Computed values

Calculations on H at an interstitial site next to a substitutional vanadium impurity at the Si site in 4H-SiC (4H structure, spin-1 center with net charge 0, k site of the Si sublattice, roughly Cs symmetry) with r2SCAN on HSE06 geometries yield a total net spin on carbon atoms of 0.08 electrons, a total net spin on hydrogen atoms of 0.09 electrons, a total net spin on silicon atoms of 0.13 electrons and a total net spin on vanadium atoms of 1.71 electrons.